First-principles data

At the DFT (LDA) level, MgSrSe₂ (R3̄m, no. 166) (+1.5% equibiaxial strain in (0001), other strain components zero) shows a computed band gap of 2.09 eV.
At the r2SCAN+D4 level, Ca2ZnCdSi2 (C2/m) shows a computed band gap of 0.00 eV.
According to optB86b-vdW, Mo6Ge2P (P-62m) has a computed band gap of 0.00 eV.
At the DFT-HSE06 level, TaLaCa₂O₆ (R3̄, no. 148) (at 20 GPa) shows a computed band gap of 5.28 eV.
At the DD-r2SCANH level, ZnBeSeTe (Pmm2, no. 25) (+3.6% [001] uniaxial strain) (remark: doubtful: the step to a band edge, which was taken from another method's bands, may not hold here) shows a computed band gap of 2.55 eV.
According to DFT-PBEsol, V₂MgO₆ (C2/m, no. 12) (ε_biax = -1.6% in the (001) plane) (remark: doubtful: this method may have relaxed the cell to another structure than the given one) has a computed band gap of 2.59 eV.
According to DFT-HSE06, GaZn₂Ag₄ (Cmmm, no. 65) has a computed band gap of 0.00 eV.
At the HISS level, Al₇N₂P₅ (R3m, no. 160) shows a computed band gap of 1.50 eV.
At the HSEsol level, ordered Sc₀.₈₇₅Ga₀.₁₂₅N (I4/mmm, no. 139) (using the Sc₇InN₈ cell parameters) shows a computed band gap of 1.12 eV.
At the DFT-HSE06 level, Al₃CuNiRu (Amm2, no. 38) shows a computed band gap of 0.00 eV.
According to DFT-HSE06, Sb₂OSe₂ (Cmc2₁, no. 36) has a computed band gap of 0.85 eV.
At the DFT-HSE06 level, ordered Zn₀.₂Hg₀.₈S₀.₂Se₀.₂Te₀.₆ (Cm, no. 8) shows a computed band gap of 0.00 eV.
At the DFT-HSE06 level, InZn₂Sc (P4/mmm, no. 123) shows a computed band gap of 0.00 eV.
At the HISS level, H₂P₂ZrO₆ (P3̄, no. 147) shows a computed band gap of 7.22 eV.
According to DFT-HSE06, CuRuY (Imma, no. 74) (+2% equibiaxial strain in (001), other strain components zero) has a computed band gap of 0.00 eV.
According to rVV10, GaIrV₆ (Pm3̄, no. 200) has a computed band gap of 0.00 eV.
According to DFT-PBEsol, Mn₂VSi (Fm3̄m, no. 225) (at 7.5 GPa) has a computed band gap of 0.00 eV.
At the HSEsol level, SnInAu₈Pd₂ (P1̄, no. 2) shows a computed band gap of 0.00 eV.
In experiments on GaP0.75As0.25 (alloy, F-43m), the band gap is 2.12 eV (300 K, indirect, single-crystal epitaxial film, optical measurement). At the PBEsol+D3(BJ) level, ordered GaP₀.₇₅As₀.₂₅ (P3m1, no. 156) (ε_biax = +0.5% in the (112̄0) plane) shows a computed band gap of 0.98 eV.
When unstrained ZnS (cubic, F-43m) is measured, the band gap is 3.67 eV (298 K). At the DFT-PBEsol level, 15R-ZnS (R3m) (+3.6% uniaxial strain along [11-20]) shows a computed band gap of 2.01 eV.
According to DFT-HSE06, Al4N2PAs (Pmm2) has a computed band gap of 0.00 eV.
At the DD-r2SCANH level, SnHf₃O₈ (Immm, no. 71) shows a computed band gap of 5.51 eV.
According to DFT-HSE06, Ta8AlGaGe2 (P422) (-1.2% biaxial strain in the (001) plane) has a computed band gap of 0.00 eV.
At the AM05 level, Ni₂YMg₂ (I4/mmm, no. 139) shows a computed band gap of 0.00 eV.
According to r2SCAN+D4, CsCl-type KH (ε_biax = +1.2% in the (001) plane) has a computed band gap of 2.78 eV.
At the PBEsol+DMFT level, TiWGe (P4/nmm) shows a computed band gap of 0.00 eV.
At the MS-B86bl level, SnPd₃ (Pmmn, no. 59) (using the Ag₃Sn cell parameters) shows a computed band gap of 0.00 eV.
According to DFT-HSE06, ordered GaSb₀.₇₅P₀.₂₅ (P4̄3m, no. 215) ([111] axis strained by -4.5%, remaining dimensions unchanged) (remark: doubtful) has a computed band gap of 0.29 eV.
As measured, Hf3N4 (I-43d) has a band gap of 1.8 eV (cubic Th3P4 type, nearly direct; spectroscopy combined with theory, soft X-ray spectroscopy). At the TASK level, cubic Hf₃N₄ shows a computed band gap of 1.69 eV.
According to v2-sregTM, Ga₂In₂N₃Sb (R3m, no. 160) has a computed band gap of 0.00 eV.
According to HISS, InAg₂Sr (F4̄3m, no. 216) has a computed band gap of 0.00 eV.
According to DFT-HSE06, InScSe₂ (P6₃/mmc, no. 194) (ε_biax = +1% in the (0001) plane) has a computed band gap of 0.57 eV.